Calculated properties

formula & case & theory & remark & defect-induced O 1s BE shift without final-state effects (mean of 2 atoms 1.6 Å from the defect center) [eV] & defect-induced initial-state O 1s CLS of a single atom at 1.7 Å from the centre of the defect [eV] & defect-induced initial-state Si 2p CLS of a single atom at 3.0 Å from the centre of the defect [eV] & defect-induced initial-state Si 2p CLS of a single atom at 3.1 Å from the centre of the defect [eV] & defect-induced initial-state Si 2p CLS of a single atom at 3.2 Å from the centre of the defect [eV] & defect-induced initial-state O 1s CLS of a single atom at 3.4 Å from the centre of the defect [eV] \\
\hline
Si(001) with an overlayer of SiO$_2$ & Si dangling bond (backed by three O) with P in place of the Si (charge 0; 3.1 Å into the amorphous SiO2 from the interface; nearest its centre are P at 0.0 Å, O at 1.6 Å and O at 1.6 Å) in a stack & PBEsol on HSE06 geometries & atoms' shifts narrowly missed their lab check; one small model of the interface & 0.32 & 0.22 & 0.07 & 0.15 & 0.14 & 0.02 \\